Computed values

Q: What does r2SCAN+rVV10 give for Rb2Mn3S4 in Ibam?
A: The S quadrupolar coupling constant C_Q (absolute value) is 4.35 MHz and the maximum sulfur nuclear quadrupole resonance (NQR) frequency is 2.20 MHz.

Q: What does r2SCAN give for Zr2PdZn2 in C2/m?
A: The absorption cross section per unit volume of a small sphere in water from 400 to 700 nm is 17 μm²/μm³ and the absorption cross section per unit volume of a small sphere in water from 700 to 1350 nm is 4.9 μm²/μm³.

Task: estimate the r2SCAN shifted to the HSE06 gap result for LaMoN3 in Pm.
Answer: static index of refraction (electronic only) 3.23, ion-clamped dielectric constant 10.5, RI at 589 nm 3.78, optical anisotropy Δn in the long-wavelength limit 0.439, birefringence at a wavelength of 589 nm 0.945 and absorption threshold for vertical transitions at α = 1 μm⁻¹ 1.92 eV

Q: What does r2SCAN give for Na3B3O5(OH)2 in #62?
A: The effective mass of electrons is 0.58 m0.